Computed values

formula, symmetry, functional, remark, ΔE_f [eV atom⁻¹], measured
Mo4AgGeC2, P-6m2, MS-B86bl, -, 0.0, -
BaPd3Ge, Imma, r²SCAN-L, doubtful: it includes the strain energy of another functional's geometry, -0.6, -
Co4SSe3, Pmn21, MS0, doubtful: it includes the strain energy of another functional's geometry, -0.3, -
B19 VPt, -, DFT (LDA), -, -0.6, -
C18H12N2O2, P-1, HSE06+D3(BJ), -, -0.1, -
Cu5Sn, R32, DFT-r2SCAN, -, 0.0, -
lithium bismuth tantalum oxide LiBi4Ta3O14, C2/c, r²SCAN+D3(BJ), -, -2.3, -
Sr-Sn-Bi compound Sr2SnBi2, Immm, BLYP, doubtful: it includes the strain energy of another functional's geometry, -0.7, -
Pb4SnSTe4, I4mm, DFT-PBEsol, -, -0.4, -
calcium magnesium nitride Ca6Mg2N, Fm-3m, DFT-r2SCAN, -, -0.4, -
Nb-W-Mo compound NbW5Mo2, P42/mmc, DFT-HSE06, doubtful: it includes the strain energy of another functional's geometry, 0.0, -
titanium zirconium carbide Ti2ZrC, P63/mmc, DFT-PBEsol, -, -0.5, -
Ta6MoCo5, Immm, DFT-r2SCAN, not the ground state, -0.2, -
magnesium silver gallium telluride MgAgGaTe3, Cm, DFT-r2SCAN, -, -0.6, -
K4BeAsP, R3m, rSCAN, -, -0.5, -
indium iridium fluoride InIrF6, R-3, DFT-r2SCAN, -, -2.1, -
AgNCO, P21/m, RPA@r²SCAN, -, -0.2, "formation enthalpy -88.3 kJ/mol, or -0.229 eV/atom (298.15 K)"
Li5PSe, P4/mmm, RPA@r²SCAN, -, -1.0, -
GeSnSTe, P2/m, PET-OMAD-S (machine-learned potential), -, -0.2, -
copper bismuth oxide CuBiO2, Pma2, rev-vdW-DF2, -, -0.8, -
TaCu3Al2, P63/mmc, DFT-PBEsol, -, -0.2, -
C12H8AgN5Te3, C2, r²SCAN+D3(BJ), -, 0.2, -
Mn-Fe-Al compound Mn2Fe5Al, I4/mmm, MACE-MPA-0 (machine-learned potential), -, -0.1, -
TiW2Mo3Co7, R3m, DFT-PBEsol, -, -0.1, -